[HSE06] Ir5TiSc4 in P4/mmm (remark: doubtful: it includes the strain energy of another functional's geometry): energy of formation = -1.17 eV per atom